DFT results

formula; symmetry; system; method; Mg off-site displacement, q = +1 [Å]
YAG (YAG); #230; Mg-for-Y substitution; DD-RSH-CAM; 0.65